Computed values

sodium hydride in Fm-3m, #225, -1.5% (001) biaxial strain by GGA-PBEsol → density 1.479 g/cm³, avg. NN distance rNN 2.361 angstrom, smallest first-neighbour distance of sodium 2.361 angstrom, maximum distance from Na to its first-shell neighbors 2.416 angstrom, ε⊥ (normal to the (001) plane) 0.790 % [experimental value: unstrained NaH (cubic, Fm-3m): density = 1.39 g/cm³]
AlB5P6 in P-6m2, #187 by PBE+D3(BJ) → density 2.185 g/cm³, avg. NN distance rNN 1.938 angstrom, unit-cell edge length a 3.357 angstrom, c-axis length 20.78 angstrom, mean P-site bond distance (CN = 3) 1.938 angstrom
Al10CoTi5 in P4mm, #99 by r²SCAN → density 3.877 g/cm³, avg. NN distance rNN 2.713 angstrom, unit-cell edge length a 3.886 angstrom, c-axis length 16.11 angstrom, mean Co-site bond distance (CN = 12) 2.693 angstrom
alpha-moly disilicide in I4/mmm, #139 by GGA-PBEsol → density 6.336 g/cm³, avg. NN distance rNN 2.588 angstrom, unit-cell edge length a 3.192 angstrom, c-axis length 7.825 angstrom, mean Mo-site bond distance (CN = 10) 2.605 angstrom [experimental value: density = 6.26 g/cm³ (theoretical full density), a = 3.206, c = 7.845 Å (C11b)]
HfZr3S8 in Cmmm by GGA-PBEsol → density 5.044 g/cm³, avg. NN distance rNN 2.618 angstrom, unit-cell edge length a 8.072 angstrom, b-axis length 12.46 angstrom, c-axis length 4.641 angstrom, mean S-site bond distance (CN = 4) 2.677 angstrom
ordered Hg0.5Zn0.5O in Cmmm, #65 by r²SCAN → density 8.110 g/cm³, avg. NN distance rNN 2.035 angstrom, unit-cell edge length a 7.883 angstrom, b-axis length 9.216 angstrom, c-axis length 3.359 angstrom, mean Hg-site bond distance (CN = 4) 2.272 angstrom
AuCsF2 in R-3m, #166 by GGA-PBE → density 7.275 g/cm³, avg. NN distance rNN 2.692 angstrom, unit-cell edge length a 4.114 angstrom, c-axis length 17.18 angstrom, mean Au-site bond distance (CN = 6) 2.589 angstrom
CuBr in P63mc by GGA-PBEsol → density 5.457 g/cm³, avg. NN distance rNN 2.414 angstrom, unit-cell edge length a 3.939 angstrom, c-axis length 6.499 angstrom, shortest interatomic distance involving Cu 2.414 angstrom [experimental value: a = 4.06 Å (hP4); CuBr (γ, F-43m): density = 5.132 g/cm³ (289 K, pycnometry)]